{"formula": "tricadmium silicate", "sg": "P4/nmm", "case": "N on the O site (N_O), site 8i at 0.25 0.56 0.3", "xc": "HSE06", "(0/1+) defect level above the top of the valence band [eV]": 0.48, "(0/1+) defect level below the bottom of the conduction band [eV]": 2.03, "(1-/0) defect level above the top of the valence band [eV]": 1.44, "(1-/0) defect level below the bottom of the conduction band [eV]": 1.07}
{"formula": "K5AuP2", "sg": "P6_3/mmc", "case": "K self-interstitial (K_i)", "xc": "HSE06", "(0/1+) defect level above the top of the valence band [eV]": 1.19, "(0/1+) defect level below the bottom of the conduction band [eV]": 0.04}
{"formula": "K3NbSe4", "sg": "Pnma", "case": "H interstitial defect (H_i)", "xc": "HSE06", "remark": "further charges may be stable", "(1-/1+) defect level above the top of the valence band [eV]": 1.69, "(1-/1+) defect level below the bottom of the conduction band [eV]": 0.96}
{"formula": "magnesium pyrovanadate", "sg": "P-1", "case": "Mg self-interstitial (Mg_i)", "xc": "HSE06", "(1+/2+) defect level above the top of the valence band [eV]": 2.36, "(1+/2+) defect level below the bottom of the conduction band [eV]": 2.11}